Computed values

| Compound | Space group | System | Method | Remark | Result | measured |
|---|---|---|---|---|---|---|
| MgO2Sn | Imma, #74 | under uniaxial strain of -3.6% in the [010] direction, other dimensions fixed | LAK | doubtful | harmonic average of the effective mass of holes over crystal directions 0.633 m_e | - |
| BiBr2CuI2 | P2/m, #10 | at 6 GPa | PBE+D3(BJ) | doubtful | harmonic average of the effective mass of holes over crystal directions 0.738 m_e | - |
| InGa3S4 | P3m1 | - | r2SCAN+D3(BJ) | - | harmonic average of the effective mass of holes over crystal directions 0.410 m_e | - |
| MnO (manganese(II) oxide) | R-3m, #166 | -2% uniaxial deformation along [11-20] | SCAN | - | harmonic average of the effective mass of holes over crystal directions 0.834 m_e; maximum local spin moment 4.431 μB | unstrained MnO (NaCl type, rhombohedrally distorted, R-3m): ordered moment = 4.7 μB (for Mn) |
| ordered Ga0.75Al0.25N | P3m1, #156 | -0.8% uniaxial deformation along [0001] | PBEsol+D3 | - | harmonic average of the effective mass of holes over crystal directions 0.578 m_e; strain energy per atom 0.759 meV atom⁻¹; uniaxial stress (tension positive) -2.734 GPa | - |
| ordered In0.5Ga0.5S | - | 2D form | DFT (PBE) | doubtful | harmonic average of the effective mass of holes over crystal directions 2.485 m_e | - |
| LaLuO3 (lanthanum lutetium oxide) | C2/m, #12 | - | r2SCAN meta-GGA | doubtful | harmonic average of the effective mass of holes over crystal directions 2.188 m_e | - |
| Al2H8KRb | Cmmm, #65 | - | DFT (PBEsol) | - | harmonic average of the effective mass of holes over crystal directions 0.795 m_e | - |
| N2SZr2 | P6_3/mmc, #194 | +3% uniaxial deformation along [1-100] | DFT (PBEsol) | - | harmonic average of the effective mass of holes over crystal directions 0.462 m_e | - |
| C4PbSi3 | P3m1, #156 | - | GFN1-xTB (tight binding) | - | harmonic average of the effective mass of holes over crystal directions 1.464 m_e; VRH shear modulus G 108.2 GPa; polycrystalline Young's modulus (Hill) 269.1 GPa; C11 337.3 GPa; C12 108.9 GPa | - |
| HfSiO4 (hafnium silicate) | C2, #5 | - | DFT-LDA | doubtful | harmonic average of the effective mass of holes over crystal directions 2.059 m_e | - |
| In4OTe5 | Cm, #8 | - | PBE+D3(BJ) | doubtful | harmonic average of the effective mass of holes over crystal directions 0.831 m_e | - |
| GeMg2N4Sn | Pc, #7 | - | DFT (PBE) | - | harmonic average of the effective mass of holes over crystal directions 0.941 m_e | - |
| rocksalt lithium chloride | - | (110) in-plane biaxial strain of +2.4% | DFT (PBE) | doubtful | harmonic average of the effective mass of holes over crystal directions 1.180 m_e | - |
| AlAsInN3 | P2_1, #4 | - | DFT (PBEsol) | - | harmonic average of the effective mass of holes over crystal directions 1.630 m_e | - |
| AlGaPSb | P3m1, #156 | - | DFT (PBE) | doubtful: the gap is so narrow that the bands may be inverted | harmonic average of the effective mass of holes over crystal directions 0.155 m_e | - |